{"compound": "F/a-Al2O3 at 7.2 F atoms nm⁻²", "system": "surface Al atom (bonded to 2 F and 2 O; 2.4 Å below the surface's top heavy atom)", "method": "PBEsol ΔSCF on r2SCAN+rVV10 geometries", "remark": "its lab check passed, but had no case like this; one small patch, and a learned potential made the glass; the surface is metastable, as it has a lower form; its calibration, in a metal, may not carry over", "Al 2p3/2 core ionization energy (vacuum-level reference, calibrated using one measured peak) [eV]": 81.66}
{"compound": "bare AlN(10-10)", "system": "Al atom (in AlCl2; bonded to 2 Cl, and to 2 N and Al of the surface) of reacted AlCl3 (split into AlCl2 (on Al and N) and Cl (on Al)), coverage 1.08 per nm²", "method": "r2SCAN ΔSCF on r2SCAN+rVV10 geometries", "remark": "its lab check passed, but had no case like this; its calibration, in a metal, may not carry over; other products may be lower", "Al 2p3/2 XPS binding energy referred to the vacuum level of the surface before adsorption and calibrated to a single measured peak [eV]": 79.89}
{"compound": "bare NiAl(110)", "system": "surface Al atom (bonded to 6 Ni and 4 Al, and to N of the adsorbate; 0.1 Å above the adsorbate-free surface's top heavy atom) beside intact adsorbed NO, coverage 1.08 per nm²", "method": "PBEsol ΔSCF on r2SCAN+rVV10 geometries", "remark": "its lab check passed, but had no case like this; its calibration, in a metal, may not carry over", "Fermi-referenced Al 2p3/2 XPS binding energy calibrated to a single measured peak [eV]": 72.96}
{"compound": "α-cristobalite SiO2(101) with 4.9 single silanols per nm²", "system": "Al atom (bonded to Cl, and to O of the surface) of intact adsorbed AlCl, coverage 0.61 per nm²", "method": "r2SCAN ΔSCF on r2SCAN+rVV10 geometries", "remark": "its lab check passed, but had no case like this; its calibration, in a metal, may not carry over; at best metastable, as a reacted form is lower", "Al 2p3/2 XPS binding energy referred to the vacuum level of the surface before adsorption and calibrated to a single measured peak [eV]": 79.97}